Computed values

Compound, Symmetry, Case, Method, Remark, Result, expt.
wolframite-type MgWO₄(001) slab, #13, 4.9 Å thick, PBEsol, -, electron affinity 3.4 eV, -
Cu₂MoCl₆, #146, "two-dimensional (2D) nanosheet, 1 monolayer", MS0, doubtful: it includes the strain energy of another functional's geometry, formation energy -0.7 eV/atom, -
Cs₂CdPb, #63, -, evGW0@r2SCAN, -, calculated band gap 0.9 eV, -
TaSSe, -, "Cl substituting for S (Cl_S) in a sheet, 1/12 substitution", MACE-MPA-0 (machine-learned potential), -, substitution energy -0.4 eV, -
Mg₂MnGaN₄(110) slab, #31, 8.5 Å thick, r²SCAN, -, ionization energy 3.9 eV, -
BaV₂O₆, #21, -, vdW-DF2, -, formation energy -3.0 eV/atom, formation enthalpy -2282 kJ/mol (298 K)
AuAg4, -, "(001) film, about 10 Å thick ({100} on the underlying cubic axes), with Li for the outermost Ag", HSE12+SOC, -, calculated band gap 0.0 eV, -
LaY₃O₆, #8, -, MS-PBEl, doubtful: it includes the strain energy of another functional's geometry, energy of mixing from La2O3 and Y2O3 in the P-3m1 structure 15.72 meV/atom, -